DFT results

AgAu4AlSn2 (Pmm2), lattice parameters set to AgAu4InSn2 values by PBEsol => mean distance to the nearest neighbour 2.806 Å, mean distance from the Al site to its 12 nearest neighbours 3.026 Å
Eu2AuGe (Fm-3m), +2.25% shear strain between [001] and [110] by PBEsol => mean distance to the nearest neighbour 3.122 Å, shortest distance from Eu to its first shell of neighbours 3.121 Å, longest distance from Eu to its first shell of neighbours 3.189 Å